Computed values

According to r2SCAN on HSE06 geometries, an Al-on-Hf substitution complexed with a F-on-O substitution in ordered Hf<sub>0.5</sub>Zr<sub>0.5</sub>O<sub>2</sub> [Pc] (polar orthorhombic phase, Hf and Zr in alternate (001) planes, charge +1, spin 1/2, on the O site with 2 Hf and 1 Zr at a mean 2.11 Å, about C1 symmetry, nucleus: O with 2 Zr at 2.04 to 2.16 Å and 1 Hf at 2.05 Å, 2.7 Å from the atom with the most spin) (remark: a lower, rearranged state exists) has a ¹⁷O NQCC of -1.66 MHz and a net spin within the atom's Voronoi cell of 0.051 electrons.
At the DD-PBE0 on HSE06 geometries level, a Zr-on-Hf substitution complexed with the O self-interstitial in ferroelectric orthorhombic HfO<sub>2</sub> (charge +1, spin 1/2, about C1 symmetry, nucleus: O with 1 O at 1.31 Å, 1 Hf at 2.14 Å and 1 Zr at 2.20 Å, part of the defect and with the most spin) (remark: this charge is never the stable one; the electron may be partly the host's own; the sign means little, as η is near 1) shows a ¹⁷O NQCC of -12.9 MHz.